Computed values

Ti4CO [I41md], (110) surface, 7.4 Å thick by HISS => computed VBM–CBM gap 0.00 eV